Task: estimate the r2SCAN meta-GGA result for Zn diffusion along the Σ3 (112)[1-10] symmetric tilt grain boundary in fcc Rh (remark: this method missed its lab check).
Answer: energy of the segregated solute minus that at its most stable site in bulk Rh -0.11 eV